First-principles data

| crystal | symmetry | functional | direction-averaged hole mass mh (harmonic mean) [m_e] |
|---|---|---|---|
| ordered Sc0.5In0.5N | R-3m | PBE+D2 | 0.411 |